ωB97M-V/SMD//B3LYP-D4 run on second transition state in the aqueous cleavage of the Si-O bond of Si(OSiH3)2(SiH3)-OSiH3 (a cluster model of silicon's native oxide) by H3PO4, 3 further explicit waters, etchant at 1 mol/L, associative path; at this point: Si-O breaks and H transfer finished: Wiberg bond index (WBI) for the Si-O bond to the departing group = 0.43, intrinsic atomic orbital (IAO) charge on the Si center = 1.47 e, IAO partial charge of the leaving oxygen atom = -0.92 e
ωB97M-V/SMD//B3LYP-D4 run on first TS on the Si–O cleavage pathway for water attack on the SiO2 model cluster SiF3-OSi(OH)3 in aqueous solution, 1 further explicit water, in pure water, associative path; at this point: Si-O forms finished: Wiberg bond index (WBI) for the Si-O bond to the departing group = 0.75, intrinsic atomic orbital (IAO) charge on the Si center = 2.08 e, IAO partial charge of the leaving oxygen atom = -1.02 e, Wiberg bond order (WBO) of the forming silicon–oxygen bond = 0.24
ωB97M-V/SMD//B3LYP-D4 run on the intermediate in the aqueous cleavage of the Si-O bond of Si(CH3)(OH)2-OSiH3 (a cluster model of a low-k organosilicate) by water, 4 further explicit waters, in pure water, associative path; at this point: adduct finished: Wiberg bond index (WBI) for the Si-O bond to the departing group = 0.48, intrinsic atomic orbital (IAO) charge on the Si center = 1.77 e, IAO partial charge of the leaving oxygen atom = -1.02 e
ωB97M-V/SMD//B3LYP-D4 run on the first transition state in the aqueous cleavage of the Si-N bond of Si(NH2)3-NH2 (a cluster model of silicon nitride) by H3PO4 with H3O⁺, 3 further explicit waters, etchant at 1 mol/L, its parts already together, associative path; at this point: Si-O forms finished: Wiberg bond order (WBO) of the forming silicon–oxygen bond = 0.04
ωB97M-V/SMD//B3LYP-D4 run on first transition state in aqueous cleavage of the Si-O bond of Si(CH3)(OH)2-OSiH3 (cluster model of a low-k organosilicate) by HF, 2 further explicit waters, etchant at 1 mol/L, associative path; at this point: Si-F forms and 2 H transfers finished: Wiberg bond index (WBI) for the Si-O bond to the departing group = 0.56, intrinsic atomic orbital (IAO) charge on the Si center = 1.81 e, IAO partial charge of the leaving oxygen atom = -1.05 e, Wiberg bond order (WBO) of the forming silicon–fluorine bond = 0.36
ωB97M-V/SMD//B3LYP-D4 run on intermediate in the aqueous cleavage of the Si-O bond of SiF-O at a corner of the prism Si6O9, on the edge between its two triangles, whose other corners bear H (a cluster model of SiO2) by HF with H3O⁺, 3 further explicit waters, etchant at 1 mol/L, its parts already together, associative path; at this point: adduct finished: Wiberg bond index (WBI) for the Si-O bond to the departing group = 0.66, intrinsic atomic orbital (IAO) charge on the Si center = 1.96 e, IAO partial charge of the leaving oxygen atom = -1.00 e
ωB97M-V/SMD//B3LYP-D4 run on the fourth transition state in the aqueous cleavage of the Si-O bond of SiF3-OB(OH)2 (a cluster model of borosilicate glass) by acid hydrolysis with H3O⁺, 3 further explicit waters, etchant at 1 mol/L, associative path; at this point: Si-O breaks finished: Wiberg bond index (WBI) for the Si-O bond to the departing group = 0.15, intrinsic atomic orbital (IAO) charge on the Si center = 2.11 e, IAO partial charge of the leaving oxygen atom = -0.72 e
ωB97M-V/SMD//B3LYP-D4 run on second intermediate in the aqueous cleavage of the Si-O bond of Si(NH2)3-OSiH3 (a cluster model of silicon oxynitride) by H3PO4 with H3O⁺, 3 further explicit waters, etchant at 1 mol/L, its parts already together, associative path; at this point: adduct finished: Wiberg bond index (WBI) for the Si-O bond to the departing group = 0.76, intrinsic atomic orbital (IAO) charge on the Si center = 1.84 e, IAO partial charge of the leaving oxygen atom = -1.00 e